First-principles data

Compound  System  Functional  Remark  Result
InP (F-43m) with S on 3.7% of the P sites (7.3×10²⁰ cm⁻³)  periodic array of neutral dopants, at the undoped r2SCAN+rVV10 lattice, no spin-orbit coupling  HSE06 on r2SCAN geometries  not checked against measurements  number of free electrons per dopant 1; computed band gap of the undoped host 1.401 eV
InP (space group F-43m) doped with 3.1×10²⁰ cm⁻³ Sn occupying 1.56% of the In sublattice  periodic dopant array, charge state q = 0, cell fixed to the undoped r2SCAN+rVV10 lattice, no SOC  r2SCAN  not checked against measurements; one dopant per cell can't show mixed charge states  number of free electrons per dopant 1
InAs (F-43m) with S on 3.7% of the As sites (6.6×10²⁰ cm⁻³)  periodic array of neutral dopants, at the undoped r2SCAN+rVV10 lattice, no spin-orbit coupling  LAK on r2SCAN geometries  not checked against measurements  number of free electrons per dopant 1
ZnO:Si (P63mc, [Si] = 1.2×10²¹ cm⁻³, 2.78% of Zn sites)  neutral dopants in a periodic supercell, undoped r2SCAN lattice parameters, without SOC  LAK on r2SCAN geometries  not checked against measurements  number of free electrons per dopant 2
SnO2 (P42/mnm) doped on the O site at an atomic ratio H/(H + O) = 1.04% (5.7×10²⁰ cm⁻³)  neutral dopants in a periodic supercell, undoped r2SCAN lattice parameters, without SOC  r2SCAN  not checked against measurements  number of free electrons per dopant 1
ZnO (P63mc) with B on 2.78% of the Zn sites (1.2×10²¹ cm⁻³)  periodic array of neutral dopants, at the undoped r2SCAN lattice, no spin-orbit coupling  r2SCAN  not checked against measurements  number of free electrons per dopant 1
GaN:Ge (P63mc, [Ge] = 1.2×10²¹ cm⁻³, 2.78% of Ga sites)  neutral dopants in a periodic supercell, undoped r2SCAN lattice parameters, without SOC  TASK on r2SCAN geometries  not checked against measurements  number of free electrons per dopant 1
Sn-substituted In2O3 (Ia-3, 3.12% of In atoms replaced, dopant density 9.5×10²⁰ cm⁻³)  neutral dopants periodically arranged on sites of symmetry -3 with 6-fold oxygen coordination, undoped lattice constants from r2SCAN, SOC omitted  r2SCAN  not checked against measurements; another form is close in energy, and other methods may prefer it  number of free electrons per dopant 1
Hf-doped InGaZnO4 (R3m, 25% of In sites substituted, 3.1×10²¹ cm⁻³)  Ga and Zn on separate crystal planes, periodically arranged neutral dopants, cell fixed to the undoped r2SCAN one, spin-orbit interaction omitted  LAK on r2SCAN geometries  not checked against measurements  number of free electrons per dopant 1
ZnO:Ga (P63mc, [Ga] = 1.2×10²¹ cm⁻³, 2.78% of Zn sites)  neutral dopants in a periodic supercell, undoped r2SCAN lattice parameters, without SOC  r2SCAN  not checked against measurements  number of free electrons per dopant 1
Ti-substituted R3m InGaZnO4 (Zn-site fraction 6.25%, dopant density 7.7×10²⁰ cm⁻³)  Ga and Zn on separate crystal planes, periodically arranged neutral dopants, cell fixed to the undoped r2SCAN one, spin-orbit interaction omitted  r2SCAN  not checked against measurements  number of free electrons per dopant 2
crystalline silicon (Fd-3m) with 7.7×10²⁰ cm⁻³ of bismuth impurities occupying 1.56% of the lattice sites  neutral dopants in a periodic supercell, undoped r2SCAN lattice parameters, without SOC  r2SCAN  not checked against measurements  number of free electrons per dopant 1
substitutional Ge_(1−x)Te_x (Fd-3m, x = 3.12%, [Te] = 1.4×10²¹ cm⁻³)  periodic neutral impurities, r2SCAN lattice of the undoped host, spin-orbit coupling neglected, conduction band minimum taken at the L point  TASK on r2SCAN geometries  not checked against measurements  number of free electrons per dopant 2
InAs (space group F-43m) doped with 2.8×10²⁰ cm⁻³ Si occupying 1.56% of the In sublattice  periodic dopant array, charge state q = 0, cell fixed to the undoped r2SCAN+rVV10 lattice, no SOC  LAK on r2SCAN geometries  not checked against measurements  number of free electrons per dopant 1
Sn-doped β-Ga2O3 (C2/m, 4.17% of Ga sites substituted, 1.6×10²¹ cm⁻³)  neutral impurity under periodic boundary conditions, site surrounded by 6 O, site-symmetry group m (Cs), cell held at the undoped r2SCAN lattice, without spin-orbit coupling  r2SCAN  not checked against measurements  number of free electrons per dopant 1
heavily bismuth-doped 3C-SiC (F-43m) with 1.56% silicon-site substitution (7.6×10²⁰ cm⁻³)  neutral dopants in a periodic supercell, undoped r2SCAN lattice parameters, without SOC  HSE06 on r2SCAN geometries  not checked against measurements  number of free electrons per dopant 1; computed band gap of the undoped host 2.223 eV